Calculated properties

Ga-substituted SiGe (F-43m, 0.926% Ga occupancy on the Ge site, 2.2×10²⁰ cm⁻³), ordered alloy, periodic neutral dopants on -43m-symmetry sites, pristine r2SCAN cell
functional: DFT-r2SCAN
remark: not checked against measurements
mean bond distance between the gallium atom and its first neighbours: 2.382 angstrom
off-site displacement of the gallium atom: 0.00 angstrom
⟨dNN⟩ of the replaced atom in the pure host: 2.402 angstrom

ZnO (P63mc) with Ga on 2.08% of the Zn sites (8.8×10²⁰ cm⁻³), periodic array of neutral dopants, at the undoped r2SCAN lattice, site symmetry 3m
functional: DFT-r2SCAN
remark: not checked against measurements
mean bond distance between the gallium atom and its first neighbours: 1.874 angstrom
distance from Ga to its closest neighboring atom: 1.873 angstrom
maximum Ga–ligand bond length: 1.878 angstrom
off-site displacement of the gallium atom: 0.01 angstrom
⟨dNN⟩ of the replaced atom in the pure host: 1.973 angstrom